DFT results

MACE-MPA-0 (machine-learned potential) gives trigonal BaGeIrO6 (#149) (remark: not the ground state; without LO-TO splitting) an ω_max(Γ) of 645 1/cm.

DFT (PBEsol) predicts that monoclinic ordered InP0.4As0.6 (#5) (remark: without LO-TO splitting) has an ω_max(Γ) of 315 1/cm.